| formula | symmetry | case | functional | remark | result |
|---|---|---|---|---|---|
| amorphous In-Ga-Zn-O (In:Ga:Zn = 2:1:2) | - | O atom (bonded to 2 In and 2 Ga; 3.41 Å from the defect) at interstitial H (charge +1; as a hydroxyl; nearest metals Zn at 2.5 Å, Zn at 2.5 Å, Ga at 2.5 Å, In at 2.7 Å and In at 3.2 Å) | LAK on r2SCAN geometries | such values missed their lab check; a learned potential made the glass | C_Q(¹⁷O) 1.74 MHz |
| Mg1 O2 Zn1 | No. 26 | fluorine at the oxygen position, chemically ordered alloy, host site 2a with 2 Mg/2 Zn coordination, d_avg = 1.98 Å | r2SCAN with HSE06 band edges | this method missed its lab check | most positive stable charge state 1 e; lower limit of the stable charge states 0.00 e |
| a-InGaO (In:Ga = 1:5) | - | O atom (bonded to 3 Ga; 3.30 Å from the defect) at an O vacancy holding two H (charge 0; as two H on metals; the missing O was bonded to 3 Ga; nearest metals Ga at 2.0 Å, Ga at 2.1 Å, Ga at 2.5 Å, Ga at 3.4 Å and In at 3.5 Å) | r²SCAN | not checked against measurements; a learned potential made the glass; with the core hole its sign may differ | initial-state O 1s binding energy relative to the average for oxygen in the defect-free film 0.54 eV; initial-state O 1s core-level shift (CLS) from the same atom's binding energy in the pristine structure -0.09 eV |
| Al(CH₃)₃ on the (10-15) face of ruthenium precovered by N,N′-dimethylacetamidinate at 2.4 per nm² | - | 1.69 nm² cell, Me-amd: N,N'-dimethylacetamidinate | r2SCAN+rVV10//rev-vdW-DF2 | the same calculation in rev-vdW-DF2 missed its lab check on clean surfaces; an adsorbed state may be short-lived; it may split as it lands; the clean surface was searched harder than the layer; the clean surface's cell may differ in width | ΔE_ads relative to the clean surface (positive = weaker adsorption) 0.60 eV |
| vacancy-mediated diffusion of substitutional S paired with a vacancy on the Al sublattice along the Σ3 (112)[1-10] symmetric tilt boundary of CsCl-type RuAl | - | - | GGA-PBEsol | not checked against measurements; the defect's lowest form includes an antisite, and might come apart; not relaxed in its magnetic state; a lower path may exist | lowest-direction migration energy relative to bulk -0.58 eV; migration barrier in the easiest direction minus the bulk's, plus the segregation energy -1.11 eV |
| P42/nmc-phase ZrO₂ whose cation sites are 6.25% Al and whose anion sites are 3.12% Cl | - | zero pressure, one Zr₃₀Al₂O₆₂Cl₂ SQS | r2SCAN+rVV10 | - | mean Born dynamical charge of Al 3.08 e; mean Born dynamical charge of Zr 5.39 e; mean Born dynamical charge of O -2.67 e; mean Born dynamical charge of Cl -1.20 e |
| Zn diffusion along the coincidence interface of Ru(0001) with Si-terminated 3C-SiC(111) | - | near-coincidence 4:3 cell, rotated through 30°, SiC layer under 1.4% and 1.4% in-plane strain | r²SCAN | this method missed its lab check; an idealized interface | E_seg relative to the most stable bulk Ru site (negative = bound) -0.73 eV |
| clean GaN(000-1)-(2×2) with Ga adatoms | - | neutral P atom on N's site, surface supercell of 1.05 nm² | rev-vdW-DF2//r2SCAN+rVV10 | r2SCAN+rVV10 missed its lab check | E_seg from atomic layer 5 to a surface-layer site carrying an adatom (negative if favourable) -1.64 eV; segregation energy from the fifth atomic plane to a 3-fold site in the topmost plane (negative means favourable) -1.54 eV; segregation energy from the fifth to the third atomic layer (negative if favorable) -1.28 eV |
| 4H-SiC | - | magnesium at the silicon position paired with magnesium at the silicon position, 4H, charge -1, S = 3/2, hexagonal and quasi-cubic Si sites, approx. C1 symmetry | DD-PBE0 on HSE06 geometries | - | N↑ − N↓ summed over all C atoms 2.71 electrons; N↑ − N↓ summed over all Mg atoms 0.16 electrons; N↑ − N↓ summed over all Si atoms 0.12 electrons |
| sapphire (Al₂O₃) | - | germanium at the aluminum position paired with an oxygen-site vacancy, net magnetization 0 μB (q = +3), 1 μB (q = +2), metastable geometry for q = +2 | HISS | one charge is never the lowest (negative U); the pair isn't bound at some charges; such barriers missed their lab check, and real ones can be far lower | Eb,p (classical, CC diagram, q = +2 before capture) 0.51 eV; Marcus-theory energy barrier to hole capture, initial charge +2 0.49 eV |
| pristine copper (100) substrate | - | Si atom (in Cl2HSi; bonded to H and 2 Cl, and to 4 Cu of the surface) of reacted SiHCl3 (split into Cl2HSi (on Cu) and Cl (on Cu)), coverage 0.99 × 10¹⁴ cm⁻² | PBEsol ΔSCF on r2SCAN+rVV10 geometries | its lab check passed, but had no case like this; other products may be lower | Si 2p3/2 core-level binding energy (CLBE, Fermi-level reference, aligned to one measured peak) 101.00 eV |
| aqueous-phase Si–H bond rupture in the hydrogen-rich nitride or polysilazane model SiH(NH₂)₂–H induced by HF₂⁻ | - | 3 extra explicit H2O, [etchant] = 1 M, associative pathway | r2SCAN-D4/SMD//B3LYP-D4 | this method missed its lab check; the change with temperature is unreliable; probably overstates the barrier, as another protonated group would leave first | log₁₀(k_TST/s⁻¹) per bond (80 °C, [etchant] = 1 M) 0.4 |